r²SCAN on HSE06 geometries gives a defect pair of an oxygen-for-nitrogen substitution and a boron monovacancy in c-boron nitride (charge +1, spin 3/2, about C3v symmetry, nucleus: B with 4 N at 1.53 to 1.57 Å, 1.53 Å from the atom with the most spin, mean of 6 alike) (remark: a state with opposed spins is lower; not HSE06's ground state) a quadrupole coupling eQVzz/h of ¹¹B of 0.27 MHz and a net spin on the atom (in its Voronoi cell) of -0.009 electrons. r²SCAN on HSE06 geometries gives a defect pair of a boron-for-carbon substitution and a boron-for-carbon substitution in 3C-carborundum (3C polytype, charge -1, spin 1/2, about C2v symmetry, nucleus: B with 4 Si at 1.92 to 1.97 Å, part of the defect and with the most spin, mean of 2 alike) a quadrupole coupling eQVzz/h of ¹¹B of 1.38 MHz and a net spin on the atom (in its Voronoi cell) of 0.233 electrons.